We ran HSEsol on La3YSc4O12 (space group Pm) (remark: doubtful: it includes the strain energy of another functional's geometry) and found that its energy relative to the composition-weighted average of LaScO3 and YScO3 in their Pnma forms is 8.529 meV per atom.